DFT results

formula, symmetry, system, functional, ionization potential [eV]
Ba₃Mo₂O₉, "R3̄c, #167", (011̄2) face, r²SCAN, 6.2
LiSbS₂, "R3̄, #148", (101̄1) face, r2SCAN+D4, 5.4
Ag₂HgGeSe₂S₂, "C2, #5", (100) face, r2SCAN+rVV10, 5.3
AlMoO₃, "R3̄, #148", (011̄2) face, r2SCAN+U, 5.3
Sr₆MgTh₆F₃₀, "R3̄, #148", (31̄2̄1) face, r2SCAN+rVV10, 2.6
CaMgSnS₄, "Pnma, #62", (120) face, r2SCAN+rVV10, 6.1
Cs₂GeCl₄, "C2/m, #12", (201̄) face, r2SCAN+rVV10, 5.8
Cd2Be3Se5, C2, (30-1) surface, r2SCAN+rVV10, 6.1
La(SeO₃)F, "P2₁/c, #14", (110) face, r²SCAN, 7.0
InAlTe2, I4/mcm, (110) surface, r2SCAN+rVV10, 4.5
Cs₂SiF₆, "Fm3̄m, #225", (111) face, r²SCAN, 7.8
Ba₂TiSnO₆, "Fm3̄m, #225", (211) face, r²SCAN, 6.0